t-HfO₂ (101) slab in vacuum (P42/nmc, 6 cation layers), indexed on a 3.6 × 3.6 × 5.2 Å cell, 1×2 cell, bare, doped with 2 Al for Hf and 1 O vacancy per 89 Å² cell, dopants in the outermost cation layer by one-shot HSE06 on r2SCAN+rVV10 orbitals and geometries (remark: not checked against measurements) → solution energy (taking up corundum and giving off monoclinic HfO2) 0.071 eV per Al